Calculated properties

formula; system; method; remark; net Ir growth per cycle (400 °C) [atoms/nm²]
thermal ALD Ir on Ir(111), pulse sequence Ir(CH2CHCH2)3 → O2 → H2; doses: 10 Pa for 2 s then 100 Pa for 10 s then 100 Pa for 10 s, with 5 s purges; a mean-field microkinetic model on r²SCAN+rVV10//rev-vdW-DF2 (worse than guessing on published processes); "this model missed its lab check; the precursor already loosens a ligand as it lands; the model has no sink for the precursor's carbon, so any that stays limits growth; unlimited, CVD-like growth from an endless supply of gas, with solid C favoured"; 3.6